Simulation summary

At the PBEsol ΔSCF on r²SCAN+rVV10 geometries level, an S atom (bonded to C, and to Ti of the surface) of intact adsorbed COS on pristine TiN(100) (coverage 0.86 per nm²) (remark: its lab check passed, but had no case like this) shows a BE(S 2p3/2) relative to the Fermi edge with single-line experimental calibration of 161.90 eV.
According to r²SCAN ΔSCF on r²SCAN+rVV10 geometries, a surface S atom (bonded to H and 3 Zn; donating an H bond to Br; 0.2 Å below the adsorbate-free surface's top heavy atom) beside reacted HBr (split into Br (on Zn) and H (on S)) on bare zinc-blende ZnS(110) (coverage 0.82 per nm²) (remark: its lab check passed, but had no case like this; other products may be lower) has a S 2p3/2 core-level binding energy (CLBE, from the surface's pre-adsorption vacuum level, aligned to one measured peak) of 168.09 eV, a S 2p3/2 chemical shift referenced to the substrate's own S 2p3/2 line of 1.01 eV, a ΔBE_initial(S 2p3/2) vs. substrate peak of 0.73 eV and a core-hole screening contribution to the S 2p3/2 BE shift relative to the substrate signal of 0.28 eV.
At the r²SCAN ΔSCF on r²SCAN+rVV10 geometries level, an S atom (bonded to H and C, and to Zr of the surface; donating an H bond to O) of intact adsorbed HexSH on hydroxylated monoclinic ZrO2(-111), with 4.5 bridging OH per nm² (coverage 0.75 per nm²) (remark: its lab check passed, but had no case like this; at best metastable, as a reacted form is lower) shows a S 2p3/2 core-level binding energy (CLBE, from the surface's pre-adsorption vacuum level, aligned to one measured peak) of 168.28 eV.